Relaxed structures from a DFT study of these cases:
- Ge in place of one Si atom 0.4 Å below the Sc-terminated ScSi(010) surface; axes c < a < b
- Ge in place of one Si atom 2.1 Å below the Sc-terminated ScSi(010) surface; axes c < a < b
- Ge in place of one Si atom 5.4 Å below the Sc-terminated ScSi(010) surface; axes c < a < b

They can include metastable forms, forms that only their symmetry keeps from distorting, and reference structures, such as a clean host or a free molecule. Many lattices were held, and may come from another functional. Learned potentials proposed many of the starting structures, and made any amorphous part.

A slab (1 Ge, 24 Sc and 23 Si atoms), relaxed in rev-vdW-DF2 with the first 16 atoms held:
48
Lattice="7.9506 0 0 -3.9753 7.3165 0 0 0 26.1" pbc="T T F"
Sc 1.988 2.744 5.5
Sc 5.963 2.744 5.5
Sc -1.988 6.402 5.5
Sc 1.988 6.402 5.5
Si 0 0.915 6.062
Si 3.975 0.915 6.062
Si 0 4.573 6.062
Si 3.975 4.573 6.062
Si 0 2.744 7.682
Si 3.975 2.744 7.682
Si 0 6.402 7.682
Si 3.975 6.402 7.682
Sc 1.988 0.915 8.244
Sc 5.963 0.915 8.244
Sc -1.988 4.573 8.244
Sc 1.988 4.573 8.244
Sc -0.002 2.743 10.428
Sc 3.973 2.744 10.428
Sc -0.002 6.402 10.428
Sc 3.973 6.402 10.428
Si 1.985 0.914 10.998
Si 5.961 0.914 10.998
Si -1.99 4.572 10.998
Si 1.985 4.572 10.998
Si 1.985 2.744 12.607
Si 5.96 2.744 12.607
Si -1.99 6.402 12.609
Si 1.984 6.402 12.609
Sc -0.003 0.912 13.179
Sc 3.972 0.913 13.174
Sc -0.003 4.575 13.174
Sc 3.972 4.575 13.179
Sc 1.983 2.744 15.368
Sc 5.958 2.745 15.368
Sc -1.996 6.403 15.374
Sc 1.987 6.403 15.374
Si -0.005 0.922 15.918
Si 3.971 0.913 15.918
Si -0.005 4.576 15.917
Si 3.97 4.567 15.917
Si -0.005 2.74 17.591
Si 3.971 2.749 17.591
Si -0.005 6.403 17.595
Ge 3.97 6.403 17.752
Sc 2.001 0.93 17.997
Sc 5.94 0.93 17.998
Sc -1.974 4.559 17.997
Sc 1.964 4.559 17.997

A slab (1 Ge, 24 Sc and 23 Si atoms), relaxed in rev-vdW-DF2 with the first 16 atoms held:
48
Lattice="7.9506 0 0 -3.9753 7.3165 0 0 0 26.1" pbc="T T F"
Sc 1.988 2.744 5.5
Sc 5.963 2.744 5.5
Sc -1.988 6.402 5.5
Sc 1.988 6.402 5.5
Si 0 0.915 6.062
Si 3.975 0.915 6.062
Si 0 4.573 6.062
Si 3.975 4.573 6.062
Si 0 2.744 7.682
Si 3.975 2.744 7.682
Si 0 6.402 7.682
Si 3.975 6.402 7.682
Sc 1.988 0.915 8.244
Sc 5.963 0.915 8.244
Sc -1.988 4.573 8.244
Sc 1.988 4.573 8.244
Sc -0.002 2.742 10.427
Sc 3.974 2.744 10.426
Sc -0.002 6.405 10.427
Sc 3.974 6.403 10.426
Si 1.986 0.915 10.999
Si 5.961 0.915 10.999
Si -1.986 4.574 10.996
Si 1.983 4.574 10.996
Si 1.984 2.745 12.61
Si 5.963 2.745 12.61
Si -1.988 6.403 12.61
Si 1.984 6.403 12.611
Sc 3.973 4.574 13.145
Sc -0.002 0.913 13.184
Sc 3.973 0.918 13.184
Sc -0.002 4.574 13.177
Sc 1.972 2.727 15.374
Sc 5.974 2.727 15.373
Sc -1.976 6.416 15.374
Sc 1.972 6.415 15.374
Si -0.002 0.905 15.937
Si 3.973 0.921 15.937
Si -0.003 4.571 15.924
Ge 3.974 4.571 15.873
Si -0.002 2.743 17.6
Si 3.973 2.726 17.644
Si -0.002 6.4 17.6
Si 3.973 6.416 17.645
Sc 1.985 0.913 18.011
Sc 5.961 0.913 18.011
Sc -1.985 4.572 18.003
Sc 1.981 4.572 18.003

A slab (1 Ge, 24 Sc and 23 Si atoms), relaxed in rev-vdW-DF2 with the first 16 atoms held:
48
Lattice="7.9506 0 0 -3.9753 7.3165 0 0 0 26.1" pbc="T T F"
Sc 1.988 2.744 5.5
Sc 5.963 2.744 5.5
Sc -1.988 6.402 5.5
Sc 1.988 6.402 5.5
Si 0 0.915 6.062
Si 3.975 0.915 6.062
Si 0 4.573 6.062
Si 3.975 4.573 6.062
Si 0 2.744 7.682
Si 3.975 2.744 7.682
Si 0 6.402 7.682
Si 3.975 6.402 7.682
Sc 1.988 0.915 8.244
Sc 5.963 0.915 8.244
Sc -1.988 4.573 8.244
Sc 1.988 4.573 8.244
Sc -0.002 2.744 10.427
Sc 3.974 2.744 10.427
Sc -0.002 6.402 10.428
Sc 3.973 6.402 10.428
Si 1.986 0.897 10.982
Si 5.961 0.916 11.005
Si -1.99 4.572 11.004
Si 1.986 4.59 10.983
Si 5.96 2.745 12.617
Si -1.99 6.407 12.611
Si 1.985 6.397 12.611
Ge 1.984 2.744 12.665
Sc -0.015 0.902 13.188
Sc 3.985 0.903 13.188
Sc -0.015 4.585 13.189
Sc 3.985 4.585 13.188
Sc 1.984 2.743 15.414
Sc 5.96 2.743 15.382
Sc -1.991 6.402 15.379
Sc 1.985 6.401 15.379
Si -0.004 0.914 15.935
Si 3.973 0.914 15.935
Si -0.004 4.572 15.936
Si 3.973 4.572 15.935
Si -0.005 2.743 17.613
Si 3.975 2.743 17.613
Si -0.003 6.402 17.609
Si 3.972 6.402 17.609
Sc 1.985 0.914 18.012
Sc 5.96 0.913 18.01
Sc -1.99 4.574 18.009
Sc 1.985 4.574 18.012
